| compound | symmetry | method | energy relative to the P-4m2 ordering [meV/atom] |
|---|---|---|---|
| ordered Mg0.5Zn0.5O | Ima2 | DFT-PBEsol | 1.436 |